Simulation summary

When tetragonal Al5AuCo4 (P4/mmm, #123) is calculated with DFT (r2SCAN), the mean Bader charge (Co) is -2.09 e, the mean Bader charge (Au) is -1.34 e and the mean Bader charge (Al) is 1.94 e.

We ran r2SCAN+U on monoclinic Pu3K4CsO12 (C2/m, #12) and found that its mean Bader charge (Cs) is 0.90 e, its mean Bader charge (K) is 0.87 e, its mean Bader charge (Pu) is 2.72 e and its mean Bader charge (O) is -1.05 e.

We ran DFT (r2SCAN) on Y4SbS2 (Cmcm) and found that its mean Bader charge (Y) is 1.44 e, its mean Bader charge (Sb) is -2.06 e and its mean Bader charge (S) is -1.84 e.

When tetragonal CuLiTe (P4/nmm, #129) is calculated with DFT (r2SCAN), the mean Bader charge (Li) is 0.89 e, the mean Bader charge (Cu) is 0.10 e and the mean Bader charge (Te) is -1.00 e.

When Mn2Rh3Ir3 (Pmmm) is calculated with DFT (r2SCAN), the mean Bader charge (Mn) is 0.98 e, the mean Bader charge (Rh) is -0.19 e and the mean Bader charge (Ir) is -0.46 e.

When orthorhombic HgKP3O9 (P2_12_12_1, #19) is calculated with DFT (r2SCAN), the mean Bader charge (K) is 0.90 e, the mean Bader charge (Hg) is 1.30 e, the mean Bader charge (P) is 3.85 e and the mean Bader charge (O) is -1.53 e.

When orthorhombic VAlO3 (Pnma, #62) is calculated with r2SCAN+U, the mean Bader charge (Al) is 2.59 e, the mean Bader charge (V) is 1.93 e and the mean Bader charge (O) is -1.51 e.

We ran DFT (r2SCAN) on rhombohedral AuPdS2 (R-3m, #166) and found that its mean Bader charge (Pd) is 0.55 e, its mean Bader charge (Au) is 0.15 e and its mean Bader charge (S) is -0.35 e.